DFT results

At the GGA-PBE level, the (010) face of rammelsbergite (NiAs2) in Pnnm (5.8 Å thick layer) shows a N(E) within ~0.2 eV of EF of 0.822 states/eV per atom.
According to vdW-DF-cx, CoPtNi (001) in P2/m (12.8 Å thick layer) (remark: doubtful: it includes the strain energy of another functional's geometry) has a γ_surf of 2.2 J m-2.
According to GGA-PBE, MgCdCu4Si2Se8 in Pm (remark: doubtful: it includes the strain energy of another functional's geometry) has an E_f of -0.4 eV/atom.
According to GGA-PBE, Si substituting for Al in wurtzite AlAs in P63mc (1 in 24) (remark: doubtful: it includes the strain energy of another functional's geometry) has an energy of substitution of 2.0 eV.
At the GGA-PBE level, Zr substituting for Hf in Hf2CrN3 in P-3m1 (12.5% Zr) shows a N(E) within ~0.4 eV of EF of 0.325 states/eV per atom, a degree of spin polarisation around EF of -9.37 %, a total spin moment per cell of 8.01 Bohr magnetons and a largest local magnetic moment (spin contribution) of 1.878 Bohr magnetons.
According to optB86b-vdW, CsRb2TaO8 in I-42m has a V/N of 17 Å³ per atom.
At the r2SCAN meta-GGA level, β-GaN (110) (6.4 Å thick layer) shows a theoretical Eg (direct) of 2.014 eV. Measurements on bulk GaN (cubic, F-43m) find a band gap of 3.3 eV.
According to GGA-PBE, D1a MoNi4 (110) (8.1 Å thick layer) has a workfunction of 4.6 eV.
At the GGA-PBEsol level, L10 CuPd (remark: doubtful: the cell and its end members may not have kept one structure) shows an alloy formation energy referenced to the Fm-3m phases of palladium and copper of -105.6 meV/atom.
According to PBE+D3(BJ), an atomically thin sheet of ZrTiTe4 in P2/m (3L) has an energy of cleavage of 0.6 J m-2.
At the GGA-PBEsol level, wurtzite CdSe (10-10) in P63mc (11.2 Å thick layer) shows an E_vac − E_VBM of 5.7 eV. Experimentally, CdSe (P63mc) has an ionisation energy of 6.65 eV.
At the PET-OMAD-S (machine-learned potential) level, Si substituting for Ge (site 1 of 3) in PdPtGe in P1 (1 in 9) shows an energy of substitution of -0.7 eV.
At the PBEsol+D3 level, Mg2SnO4 (100) in Pbam (13.0 Å thick layer) (remark: doubtful: it includes the strain energy of another functional's geometry) shows a γ_surf of 2.0 J m-2.
According to PBE+D3(BJ), an As-on-Se substitution (next to 3 Ta) in TaMoSe4 in P-6m2 (1-in-16 replacement) has a unit-cell parameter a of 3.364 Å, a lattice parameter c of 12.27 Å, an average nearest-neighbor distance at the 3-coordinate dopant site of 2.577 Å and a ΔV/V (per-atom volumes) of -1.421 %.
According to GGA-PBEsol, Sc3In2N5 (110) in I4/mmm (9.1 Å thick layer) has an E_vac − E_VBM of 4.2 eV.
According to DFT-LDA, PbSiGe2 in P-4m2 has a N(E) within ~0.4 eV of EF of 0.080 states/eV per atom.
According to GGA-PBE, Mo3SiC4 in P-43m has an E_f of 0.4 eV/atom.
According to PBE0, BaPbHf2O6 in P4/mmm has a theoretical VBM–CBM gap of 5.4 eV.
At the GGA-PBEsol level, Ga5P2As3 (100) in Imm2 (7.9 Å thick layer) shows an E_vac − E_VBM of 5.1 eV.
According to vdW-DF-cx, the (11-20) surface of HfWN2 in P-6m2 (5.8 Å film) (remark: doubtful: it includes the strain energy of another functional's geometry) has a γ_surf of 3.0 J m-2.
According to GGA-PBEsol, Hf3ZrTi2N6 (100) in C2/m (9.4 Å thick layer) has a N(E) within ~0.2 eV of EF of 0.387 states/eV per atom.
At the r2SCAN+D3(BJ) level, an atomically thin sheet of In4TeSe2S in Cm (2L) (remark: doubtful) shows an E_vac − E_VBM of 5.6 eV.
At the SevenNet-0 (machine-learned potential) level, AlIn3 in Pm-3m (remark: doubtful: the cell and its end members may not have kept one structure) shows an alloy formation energy referenced to the Fm-3m phases of aluminum and indium of 124.3 meV/atom.
According to GGA-PBEsol, the (100) surface of Sc4AlN5 in C2/m (13.5 Å film) has a mean nearest-neighbour (NN) spacing of 2.080 Å, a film thickness (nucleus to nucleus) of 12.18 Å and a smallest interatomic separation of 1.873 Å.
At the GGA-PBEsol level, CoCu (11-20) in R-3m (4.9 Å thick layer) shows a N(E) within ~0.2 eV of EF of 1.020 states/eV per atom, a degree of spin polarisation around EF of -62.15 % and a largest local magnetic moment (spin contribution) of 1.809 Bohr magnetons.
According to Stillinger-Weber (force field), CdHg3Zn4Se8 in R3m has a bulk elastic modulus of 59 GPa.
At the GGA-PBE level, a Zr-on-Sc substitution in Sc2GaN3 in P-3m1 (1-in-8 replacement) shows an energy of substitution of 0.4 eV.
According to PET-OMat-S (machine-learned potential), O'3-NaNiO2 (100) (5.0 Å thick layer) has a γ_surf of 1.1 J m-2.
According to GGA-PBEsol, a neutral vacant Ti site in TiC in P63/mmc (32-atom supercell, C-rich conditions) has an E_form of 7.5 eV.
According to RPBE, Ga8SbAs7 in Fmm2 (near pair) (remark: doubtful: it includes the strain energy of another functional's geometry) has a defect–defect interaction energy (negative if attractive) of -0.049 eV.
At the DFT-LDA level, Ti3Cu2Al in Pmmn shows a unit-cell parameter a of 2.813 Å, a unit-cell edge length b of 8.350 Å, a lattice parameter c of 7.192 Å, a crystal density of 5.853 g/cm³, a mean nearest-neighbour (NN) spacing of 2.575 Å and a smallest interatomic separation of 2.477 Å.
At the PBE+D3 level, an atomically thin sheet of AlN shows an E_vac − E_VBM of 5.3 eV.